compound	symmetry	case	method	remark	result
slab model of the monoclinic HfO2 (111) surface (P21/c, free-standing, 5 cation layers)	-	NH groups replacing surface oxygen one for one, 4 per 49 Å² on each face	r2SCAN+rVV10	not checked against measurements	γ_surf (mean of both faces, relative to the crystal and free NH3 and H2O at 0 K) 3.14 J m⁻²; energy above the monoclinic bulk (space group P21/c), with NH3 and H2O referenced to the free molecules at 0 K 951.2 meV per cation; substitution energy relative to the clean slab, per O replaced by NH, with NH3 as reactant and H2O as by-product (negative if exothermic) 1.066 eV
Ru	P63/mmc	(3-1-20) surface, unreconstructed, terrace ending in a close pair of planes, vicinal to (10-10), lowest-energy edge termination in PBEsol, whose least coordinated atom is Ru with 7 neighbours	r2SCAN+rVV10 on rescaled PBEsol geometries	not checked against measurements; run without spin, though a magnetic state lies lower	γ_surf 3.96 J m⁻²
freestanding ZrO2 membrane with (011) faces and 8 cation layers, derived from the polar oIII polymorph (Pca2_1)	-	polar direction c, strained -3% along both in-plane directions, compensating ions added per 36 Å² cell: 1 OH⁻ on the positive side, 1 H⁺ on the negative side	HSE06 on r2SCAN+rVV10 geometries	not checked against measurements; it may have no barrier to the lower form; only metastable	γ_surf (mean of both faces, relative to the equally strained crystal and free H2O at 0 K) 0.98 J m⁻²; energy relative to the bulk monoclinic (P21/c) phase without strain and free H2O at 0 K 402.6 meV per cation
a free-standing (110) film of 8 cation layers cut from monoclinic (P21/c) Hf0.5Zr0.5O2	-	Hf and Zr in alternate planes, with 5 H2O taken up on each face per 38 Å² cell	PBEsol on r2SCAN+rVV10 geometries	the same calculation in r2SCAN+rVV10 missed its lab check	γ_surf (mean of both faces, relative to the crystal and free H2O at 0 K) -0.95 J m⁻²; reaction energy per H2O taken up by the bare film (negative if exothermic) -1.144 eV
unsupported 8-cation-layer slab model of the (01-12) surface of α-Al2O3 (corundum, R-3c)	-	indexing cell 4.8 Å × 4.8 Å × 13.0 Å, H2O uptake of 2 per 24 Å² per side	PBEsol on r2SCAN+rVV10 geometries	the same calculation in r2SCAN+rVV10 missed its lab check	γ_surf (mean of both faces, relative to the crystal and free H2O at 0 K) -0.44 J m⁻²; reaction energy per H2O taken up by the bare film (negative if exothermic) -1.726 eV
Mo	Im-3m	(3 2 -1) face, unreconstructed (110) vicinal	LDA on rescaled PBEsol geometries	not checked against measurements	γ_surf 3.46 J m⁻²
freestanding ZnO thin film with (11-20) orientation and 10 cation layers derived from the wurtzite structure (P63mc)	-	NH3 coverage of 1 per 29 Å² on each side	r2SCAN+rVV10	not checked against measurements	γ_surf (mean of both faces, relative to the crystal and free NH3 at 0 K) 0.51 J m⁻²; ΔE vs. bulk WZ (P63mc) + free NH3 at 0 K 93.0 meV per cation; reaction energy per NH3 taken up by the bare film (negative if exothermic) -1.521 eV
freestanding rutile-type SnO2 (P42/mnm) nanosheet with (100) faces and a thickness of 6 cation layers	-	(2×1) surface cell, 2 × (O → NH) substitution per face per 30 Å²	r2SCAN+rVV10	not checked against measurements	γ_surf (mean of both faces, relative to the crystal and free NH3 and H2O at 0 K) 2.09 J m⁻²; energy relative to the bulk rutile (P42/mnm) phase and free NH3 and H2O at 0 K 660.2 meV per cation; substitution energy relative to the clean slab, per O replaced by NH, with NH3 as reactant and H2O as by-product (negative if exothermic) 0.385 eV